[r²SCAN+rVV10] NdSbTe (P4/nmm): density = 7.34 g/cm³
[r²SCAN] Pd4La2CaSb3 (P-4m2): mean Bader basin volume (Ca) = 13.5 Å³, mean Bader basin volume (La) = 24.1 Å³, mean Bader basin volume (Pd) = 23.2 Å³, mean Bader basin volume (Sb) = 26.9 Å³
[r²SCAN] Sr3Ca2Au (Immm): nearest neighbours (Sr–Au) = 3.03 Å, nearest neighbours (Sr–Ca) = 3.98 Å
[r²SCAN+U+rVV10] CoN4H10S2O8 (P-1): volume = 8.4 Å³ per atom
[HSE] C7H2BrF4NO (P-1): calculated band gap = 3.69 eV
[r²SCAN] AlGe (Cm): reflectance (450 nm) = 55 %, reflectance (550 nm) = 48 %, reflectance (633 nm) = 49 %, reflectance (650 nm) = 50 %
[r²SCAN] ZnPtRhY (F-43m): mean Bader basin volume (Y) = 12.8 Å³, mean Bader basin volume (Rh) = 19.6 Å³, mean Bader basin volume (Pt) = 22.7 Å³, mean Bader basin volume (Zn) = 13.0 Å³
[r²SCAN] PtPdRhMn (Pmmm): electrons per atom (filled shells, Pt 5d) = 9.0, band centre from the Fermi level (filled shells, Pt 5d) = -3.45 eV